La5IrAu2 in Pbam was studied in DFT-r2SCAN, where its volume equals 30.1 Å³ per atom.
intermetallic La2NiRhSn4 in Amm2 was studied in DFT-r2SCAN, where its volume equals 24.2 Å³ per atom.
thallium silver palladium oxide (Tl2Ag2PdO6) in C2/m was studied in DFT-r2SCAN, where its volume equals 15.7 Å³ per atom.
Within DFT-r2SCAN, intermetallic V8W3Al in R3m is found to have a volume of 14.0 Å³ per atom.
Within DFT-r2SCAN, Zr9O2N4 in P-3c1 is found to have a volume of 14.4 Å³ per atom.
Within DFT-r2SCAN, YPS in Pnma is found to have a volume of 19.7 Å³ per atom.
Within r2SCAN+rVV10, C30H26N12S2 in P-1 is found to have a volume of 10.0 Å³ per atom.
Fe2OsCl8 in P1 was studied in r2SCAN+U+rVV10, where its volume equals 23.0 Å³ per atom.
Within r2SCAN+rVV10, La8Ir3PTe4 in R-3m is found to have a volume of 30.3 Å³ per atom.
Within DFT-r2SCAN, intermetallic V2Rh2Pd in P4/mbm is found to have a volume of 14.2 Å³ per atom.
Mg4PtZn in F-43m was studied in DFT-r2SCAN, where its volume equals 18.8 Å³ per atom.
titanium molybdenum tin carbide (Ti2Mo4Sn3C3) in C2/c was studied in DFT-r2SCAN, where its volume equals 14.8 Å³ per atom.